Simulation summary

At the DFT (PBEsol) level, Y₂GeSiO₇ [Cm] (remark: doubtful: it includes the strain energy of another functional's geometry) shows a formation energy of -3.0 eV/atom.
According to DFT (PBE), PbSi₅C₆ [P3m1] has a formation energy of 0.2 eV/atom.
At the DFT (PBE) level, Al₃InO₆ [Cm] shows a formation energy of -2.5 eV/atom.
At the DFT (PBEsol) level, Pb3Zr2O7 [I4/mmm] shows a formation energy of -2.2 eV/atom.
According to r2SCAN meta-GGA, Nb₃AsP₂ [Cm] (Cm order with 25% unlike pairs) has a formation energy of -1.0 eV/atom.
According to PBEsol+D3, PbSi₄C₅ [R3m] has a formation energy of 0.3 eV/atom.
According to PW91, AlInN₂ [P-6m2] (remark: doubtful: it includes the strain energy of another functional's geometry) has a formation energy of -0.4 eV/atom.
At the rSCAN level, GeSi5 [P3m1] (remark: doubtful: it includes the strain energy of another functional's geometry) shows a formation energy of 0.0 eV/atom.